According to r2SCAN, the (0001) surface of RbAu3Se2 in #164 has a surface formation energy of 0.1 J/m^2. According to PBEsol, ZrTa3N6 in P21/m has a shear modulus μ of 147 GPa and a Young modulus of 380 GPa. According to r2SCAN+rVV10, the (100) surface of Hf3PSe3 in #214 has a surface formation energy of 0.8 J/m^2. At the HSE06 level, Sr2Bi2Te5 in #164 shows a theoretical bandgap of 1.0 eV. At the r2SCAN+U level, Li2Mn5F12 in C2/m shows a bulk elastic modulus of 93 GPa. At the r2SCAN level, Bi3ScO6 in #206 shows a D_calc of 8.09 g/cm3, a signed distance to the hull of all other phases (positive above) of 120 meV/atom and a cohesive energy of 4.58 eV per atom. At the r2SCAN level, the (116) surface of D023 MnPd3 in I4/mmm shows a workfunction of 4.7 eV. At the r2SCAN level, YSn3 in Amm2 shows a magnetic moment of 0.0 Bohr magnetons per atom. According to the study of a defect (r2SCAN, against HSE06's band edges), the point defect Ag_Cd in ordered Cd0.5Zn0.5SiAs2 in #82 has a defect formation energy at mid-gap under the most favorable growth conditions of 0.32 eV and an E_form (lowest-energy defect site, midgap E_F, growth conditions favouring the defect) of 0.32 eV. At the r2SCAN level, Ti5Pd in #65 shows an atomic volume of 17 Å³ per atom. At the r2SCAN level, the (010) surface of Y3Ge4 in #63 shows a ΔE_ads of undissociated N2 at the r²SCAN level of -0.79 eV. According to r2SCAN, Ag2SiP2 in #122 has a clamped-ion permittivity ε_∞ computed with the r2SCAN functional of 16.17. At the HSE06 level, AgAl31Sb8As24 in R3m shows a theoretical bandgap of 0.0 eV. According to r2SCAN, Cu16Zn7MnSn8S32 in #82 has a shear modulus μ of 31 GPa and a Young modulus of 83 GPa. According to r2SCAN, the (103) surface of BeCdGe2As4 in #82 (remark: may be polar) has a surface formation energy of 0.7 J/m^2. According to r2SCAN, Ti2Cr2C3 in R-3m (rich: C) has a surface energy of the easiest face's energetically favored termination at the upper limit of the C chemical potential of 1.64 J/m^2 and a work function of the most stable termination of the lowest-energy surface in the C-rich limit of 3.97 eV.